Simulation summary

K2NiH4 [I4/mmm] (on the lattice of Rb2NiH4) was studied in SCAN, where its calculated bandgap equals 1.48 eV.

Sb4Se2S3 [C2/c] was studied in rev-vdW-DF2, where its directionally averaged hole effective mass (harmonic mean) equals 0.174 m0 and its 50th-percentile optical transition energy equals 2.683 eV.

tetragonal Pb2HgSeTe2 [I4/mmm] was studied in PET-OMat-S (machine-learned potential), where its Hill shear modulus equals 16.98 GPa, its isotropic Young's modulus in the Voigt–Reuss–Hill (VRH) scheme equals 43.37 GPa, its C11 equals 44.15 GPa, its C12 equals 27.81 GPa, its C13 equals 15.24 GPa and its C33 equals 93.70 GPa.

orthorhombic Zr2PdSi2 [Immm] was studied in PBEsol+DMFT, where its largest lasting magnetic moment of any d shell in the paramagnetic regime equals 0.023 Bohr magnetons, its largest unscreened (instantaneous) d-shell local moment equals 0.794 Bohr magnetons and its mass enhancement m*/m equals 1.005.

Within SevenNet-l3i5 (machine-learned potential), trigonal IrAlCoCu [P3m1] is found to have a ΔEf of -0.08 eV atom⁻¹.

Zn5SeTe4 [I-4] was studied in evGW0@r2SCAN, where its onset energy of strong light absorption (abs. coeff. 10/μm) equals 3.550 eV, its reflectance R at λ = 589 nm equals 22.83 %, its refractive index at a wavelength of 589 nm equals 2.830, its imaginary refractive index (589 nm) equals 0.000, its refractive index at a wavelength of 193 nm equals 1.893 and its imaginary refractive index (193 nm) equals 2.479.

Within DFT-HSE06, TiV4Mo [F-43m] is found to have a minimum optical phonon frequency ω_min at the Γ point (imaginary modes negative) of 50.90 1/cm.

Within r2SCAN+D3(BJ), trigonal Hf2Sn3S6Se4 [P3m1] (at 2 GPa) is found to have a directionally averaged hole effective mass (harmonic mean) of 0.349 m0.

Within MACE-MPA-0 (machine-learned potential), sulvanite-type copper vanadium selenide (started as Cmm2) is found to have a ΔEf of -0.49 eV atom⁻¹.

Within PET-OMat-S (machine-learned potential), rhombohedral GdCuAl4Ge2 [R-3m] is found to have a bulk modulus K of 71 GPa.

tetragonal Cr2Ga [I4/mcm] was studied in WC, where its volume equals 12.9 Å^3/atom.

Within DFT-PBEsol, hexagonal SrIr2In9 [P6/mmm] (-2.4% biaxial strain in the (11-20) plane) is found to have a volume of 23.4 Å^3/atom.